Simulation summary

Compound  Case  Method  Remark  Result
hydroxylated α-cristobalite SiO2(101) with 4.9 single silanols per nm²  reaction O-H* + AlCl3 → O-AlCl2* + HCl (first ligand exchange), lateral cell area of 1.63 nm²  RPBE//r2SCAN+rVV10  not checked against measurements  pre-reaction adsorption energy, negative when bound -0.85 eV; reaction energy from separated reactants to separated products -0.60 eV; reaction energy from separated reactants to adsorbed products, before desorption -0.58 eV; energy needed to release the adsorbed product into the gas phase -0.03 eV
H-covered Si(001)-(2×1) with rebonded SB step edges, apart from the reacting sites  reaction SiH2Cl2(g) → SiHCl2* + H* (dissociative adsorption) at the two atoms of the upper terrace's last dimer (bare Si and bare Si), lateral cell area of 4.73 nm²  HSE06-D3(BJ)//r2SCAN+rVV10 with a ωB97M-V cluster correction  not checked against measurements  pre-reaction adsorption energy, negative when bound -0.41 eV; overall reaction energy, from the separated reactants to the product -2.50 eV
H-terminated Si(110) except at the reaction site  reaction GeCl2(g) → GeCl2* (addition to dangling bonds; the Ge atom bridges the two sites) at two bonded surface atoms (bare Ge and bare Ge), lateral cell area of 1.25 nm²  HSE06-D3(BJ)//r2SCAN+rVV10 with a CCSD(T) cluster correction  not checked against measurements; one of the step's bonds has already formed  pre-reaction adsorption energy, negative when bound -0.82 eV
2×2 Ga adatom structure of clean GaN(000-1)  reaction NH3(g) → NH2* + H* (dissociative adsorption; NH2 goes to the Ga adatom and H to the N rest atom) at an adatom and the nearest rest atom (bare Ga and bare N), lateral cell area of 1.05 nm²  RPBE//r2SCAN+rVV10  not checked against measurements  pre-reaction adsorption energy, negative when bound -0.89 eV; overall reaction energy, from the separated reactants to the product -2.36 eV
hydroxylated MgO(111) with 13.1 bridging OH per nm²  reaction O-H* + SiMe3(NMe2) → O-SiMe3* + HNMe2 (first ligand exchange), lateral cell area of 0.91 nm²  r2SCAN+rVV10  not checked against measurements  pre-reaction adsorption energy, negative when bound -0.61 eV
slab of Ge(111) whose top-layer atoms are each capped with one H  etch step (*Ge)3GeH + HF(g) → (*Ge)2GeHF + *GeH (HF breaking the Ge-Ge back bond), 1.25 nm² slab model  HSE06-D3(BJ)//r2SCAN+rVV10  not checked against measurements  initial-state adsorption energy E_ad (negative for binding) -0.15 eV; energy of the product state with respect to the non-interacting reactants 0.75 eV
hydroxylated monoclinic HfO2(-111), with 2.3 terminal OH and 2.3 bridging OH per nm²  reaction O-H* + Si(nPr)Cl3 → O-Si(nPr)Cl2* + HCl (first ligand exchange), 1.31 nm² cell  r2SCAN+rVV10  not checked against measurements; that state lies past the path's highest saddle  pre-reaction adsorption energy, negative when bound -1.41 eV
H-covered 3C-SiC(001)-2×1  reaction CH3(g) + H* → CH4(g) (abstraction by a radical) at a surface Si atom, lateral cell area of 1.52 nm²  r2SCAN+rVV10  not checked against measurements  pre-reaction adsorption energy, negative when bound -0.14 eV; reaction energy from separated reactants to separated products -0.95 eV; reaction energy from separated reactants to adsorbed products, before desorption -1.04 eV; energy needed to release the adsorbed product into the gas phase 0.09 eV
β-Si3N4(0001) with OH and NH coverages of 6.0 and 6.0 nm⁻²  etch step (*N)2(*NH)Si(OH) + HCl(g) → (*N)2(*NH)SiCl + H2O(g) (HCl replacing OH), 1.50 nm² slab model  RPBE//r2SCAN+rVV10  not checked against measurements; the surface is metastable, as it has a lower form  initial-state adsorption energy E_ad (negative for binding) -0.03 eV; reaction energy from separated reactants to separated products 0.31 eV; reaction energy from separated reactants to adsorbed products 0.29 eV; energy required to desorb the volatile reaction product 0.02 eV